Calculated properties

Q: What does PBE+U give for CrFe2Rb5O6 (I-42d, No. 122)?
A: The average volume per atom is 21.0 Å³/atom.